Calculated properties

Task: estimate the PW6B95-D3(BJ)//ωB97X-D3(BJ) result for the gas-phase reaction of TiCl4 with (CH3)2NNH2 to form Ti(CH3N(CH3)NH)Cl3 by proton transfer and HCl elimination (remark: the same calculation in ωB97M-V missed its lab check on transition metals' reaction enthalpies).
Answer: heat of reaction ΔH at 298 K -9.6 kJ mol⁻¹

Q: What does RPBE give for a pseudomorphic Ag film on Ti(0001) (remark: the same calculation in r2SCAN+rVV10 missed its lab check on wetting; the slab's magnetism may be an artefact)?
A: The per-atom energy of deposited monolayer 1 relative to the unstrained bulk metal (negative if the film wets the substrate) is -0.52 eV, the incremental formation energy per atom of layer 2 vs. unstrained bulk metal is -0.04 eV, the incremental formation energy per atom of layer 3 vs. unstrained bulk metal is 0.05 eV, the Δγ for the first monolayer, bulk-metal reference is -1.10 J/m2, the energy released per atom on forming the first monolayer from free gas-phase atoms (positive if exothermic) is 2.54 eV and the energy of the substrate-capped first monolayer relative to the uncapped overlayer, per film atom is 0.93 eV.

Task: estimate the LAK ΔSCF on r2SCAN geometries result for an In atom (with a share of the trapped electrons; neighbours O at 2.11, 2.12, 2.23 and 2.63 Å; nearest metal In at 2.86 Å; 2.5 Å from the defect) at an O vacancy holding one H (charge -1; as H on metal; the missing O was bonded to 2 In and 1 Zn; nearest metals In at 2.0 Å, Zn at 2.3 Å, In at 2.5 Å, Ga at 2.8 Å and Ga at 3.4 Å) in amorphous oxide with a metal composition of In:Ga:Zn = 3:2:1 (remark: not checked against measurements; a learned potential made the glass; it may ionize in a larger cell; metals trap two of the electrons, and in HSE06 such forms are almost never as stable as charge +1; without the cell's charged background, about 0.2 eV higher per unit of positive charge).
Answer: In 3d core-level shift (CLS) from the mean In binding energy in the pristine film -0.66 eV

Task: estimate the a mean-field microkinetic model on r2SCAN+rVV10//rev-vdW-DF2 (worse than guessing on published processes) result for the thermal ALD cycle WBr5 → purge → SiH2Cl2 → purge for WSi2 on Si-terminated WSi2(112) of the tetragonal phase (doses: 10 Pa for 2 s then 100 Pa for 10 s, with 5 s purges) (remark: this model missed its lab check; growth from the precursor alone may be false; some by-products' volatility is assumed; saturation is unsure, as dense layers rebuild the surface; no growth of WSi2; that may be false, as this functional puts deposition too far uphill).
Answer: net growth per cycle (GPC) of Si at 100 °C 0.00 atoms/nm², net growth per cycle (GPC) of W at 100 °C 0.00 atoms/nm², net growth per cycle (GPC) of Si at 300 °C -0.24 atoms/nm² and net growth per cycle (GPC) of W at 300 °C -0.12 atoms/nm²